Simulation summary

Compound, Space group, Theory, Cell volume per atom [Å^3/atom]
Fe4Co2GaSb2, Cmcm, r2SCAN, 15.8
Zn15SnTe16, I-43m, r2SCAN+rVV10, 29.1
Hf4Mo4C7N, "P6_3mc, hexagonal", r2SCAN, 11.1
CsBa7Sc4Nb4O24, "P-43m, cubic", r2SCAN, 14.1